Computed values

* MgCdSe2 (P3m1), Li on Cd's site: r2SCAN+rVV10 with HSE06 band edges unpaired electrons (charge +1) 0.00, unpaired electrons (charge 0) 1, unpaired electrons (charge -1) 0.00
* PbTi3O7 (P2_1/m, #11), Ti self-interstitial: r2SCAN with HSE06 band edges (remark: further charges may be stable) transition level above valence band (+4/+3) 2.85 eV, transition level below conduction band (+4/+3) 0.46 eV
* petedunnite (CaZnSi2O6) (C2/c, #15), Ho-on-Ca substitution: HSE06 hybrid DFT (remark: 4f levels left out) transition level above valence band (+1/-1) 5.67 eV, transition level below conduction band (+1/-1) 0.51 eV
* Si2(CN2)N2 (Aea2, #41), Ga-on-C substitution: HSE06 hybrid DFT emission width at 300 K (electron capture at charge 0) 0.64 eV
* Cu2ZnSiSe3S (Cm, #8), (11-1)-oriented surface, Cu termination above Se, from the bulk band edges: HSE06 hybrid DFT electron affinity 4.27 eV
* V0.5Lu0.5B2 (P6/mmm), random alloy: r2SCAN meta-GGA volume 9.3 Å³/atom
* BaSc2Bi2S (P4/mmm, #123), (100)-oriented surface, half a plane of BaScS termination above ScBi2: r2SCAN+rVV10 work function 2.57 eV
* Bi3SbSe3 (P2_1/m, #11), (10-1)-oriented surface, Bi termination above Sb, from the bulk band edges: r2SCAN+rVV10 electron affinity 4.36 eV
* Zn2WO4 (C2/c, #15), missing Zn atom, under the most favorable growth conditions for the defect: r2SCAN with HSE06 band edges formation energy with Fermi level in mid gap 1.00 eV
* Cu2CdO4 (I41/a): r2SCAN meta-GGA formation energy -0.87 eV/atom
* 2H-WTe2 (P6_3/mmc, #194): r2SCAN+rVV10 energy above hull 30 meV/atom, cohesive energy 4.55 eV/atom, density 9.46 g/cm³, formation energy with spin-orbit coupling -0.054 eV/atom; vs lab value: WTe2 (Pmn21): formation enthalpy -38 kJ/mol (single crystal, 298.15 K, fluorine combustion calorimetry); WTe2 (orthorhombic, Pmn21): density 9.43 g/cm³ (298 K)
* MgGa2GeN4 (I-42m), interstitial H: HSE06 hybrid DFT transition level above valence band (+1/-1) 3.05 eV, transition level below conduction band (+1/-1) 0.38 eV
* Sr3P4 (Fdd2), Si on P's site, site 16b at 0.08 0.5 1.0: r2SCAN+rVV10 with HSE06 band edges transition level above valence band (+1/0) 0.40 eV, transition level below conduction band (+1/0) 1.09 eV, transition level above valence band (0/-1) 0.86 eV, transition level below conduction band (0/-1) 0.63 eV
* clausthalite (PbSe), O-on-Se substitution, under the most favorable growth conditions for the defect: r2SCAN+rVV10 with HSE06 band edges formation energy with Fermi level in mid gap 0.75 eV
* GaAlO3 (Pna2_1, #33), (010)-oriented surface, half a plane of O termination above half a plane of O, Al, Ga2AlO3, O, O, Ga2AlO3, Al and 2 O: r2SCAN meta-GGA outer atoms move out from slab middle (O) 0.12 Å
* MgCdZn2Te4 (I-42m, #121), Zn-on-Mg antisite, under the most favorable growth conditions for the defect: r2SCAN+rVV10 with HSE06 band edges formation energy with Fermi level in mid gap -0.04 eV